DFT results

Within PBE, Ta₂NbBiO₁₀ in Pm, monoclinic (remark: doubtful) is found to have a density of states within about 0.4 eV of the Fermi energy of 0.136 states/eV per atom. C14 Laves phase NbFe₂ was studied in PBE, where its density of states within about 0.4 eV of the Fermi energy equals 1.375 states/eV per atom, its spin polarisation of the electronic states near the Fermi level equals -5.65 % and its highest spin magnetic moment among all atomic sites equals 1.490 μB. Ga₅AlP₃Sb₃ in R3, rhombohedral was studied in r²SCAN, where its density of states within about 0.4 eV of the Fermi energy equals 0.039 states/eV per atom. Mo₃SnSe₈ in P6̄m2, hexagonal (lattice fixed to that of Mo₃SnS₈) was studied in r2SCAN+rVV10, where its density of states within about 0.4 eV of the Fermi energy equals 0.186 states/eV per atom. Within AM05, Th₅Sb₃ in P6₃/mcm, hexagonal (under 4 GPa) is found to have a density of states within about 0.4 eV of the Fermi energy of 1.083 states/eV per atom. Within PBE, Cr3TiN in R-3m (remark: doubtful) is found to have a density of states within about 0.4 eV of the Fermi energy of 1.152 states/eV per atom. eta-MgZn2 in P63/mmc was studied in PBE (remark: doubtful), where its density of states within about 0.4 eV of the Fermi energy equals 0.269 states/eV per atom. Ni5Cu3In4 in P3m1 was studied in PBE, where its density of states within about 0.4 eV of the Fermi energy equals 0.541 states/eV per atom. SrLa₂Cu₂O₆ in I4/mmm, tetragonal was studied in PBEsol, where its density of states within about 0.4 eV of the Fermi energy equals 0.171 states/eV per atom. ZnMnSeTe in R-3m (no spin) was studied in WC, where its density of states within about 0.4 eV of the Fermi energy equals 1.224 states/eV per atom. Within PBE, CuZn₅Te₆ in P3m1, trigonal is found to have a density of states within about 0.4 eV of the Fermi energy of 0.234 states/eV per atom. HfZrCrN₃ in P3m1, trigonal (+1.5% strain applied along the [11̄00] axis) was studied in PBEsol, where its density of states within about 0.4 eV of the Fermi energy equals 0.312 states/eV per atom, its highest spin magnetic moment among all atomic sites equals 1.940 μB, its strain-induced change in total energy equals 2.896 meV atom⁻¹ and its uniaxial stress (+ tensile, − compressive) equals 6.006 GPa. Within PBEsol, RuAl₂N₃ in Pmmn, orthorhombic is found to have a density of states within about 0.4 eV of the Fermi energy of 0.323 states/eV per atom. Within r2SCAN+D3(BJ), B₂NP in P3m1, trigonal (under 2 GPa) is found to have a density of states within about 0.4 eV of the Fermi energy of 0.212 states/eV per atom. Within revPBE, TaNb₅N₆ in P6̄2m, hexagonal ((0001) plane strained biaxially by -1.6%) is found to have a density of states within about 0.4 eV of the Fermi energy of 0.188 states/eV per atom, a strain-induced change in total energy of 12.54 meV atom⁻¹ and a mean in-plane stress σ∥ (positive = tensile) of -12.10 GPa. Within rev-vdW-DF2, Pt₄SSeTe₆ in P3m1, trigonal (remark: doubtful) is found to have a density of states within about 0.4 eV of the Fermi energy of 0.497 states/eV per atom.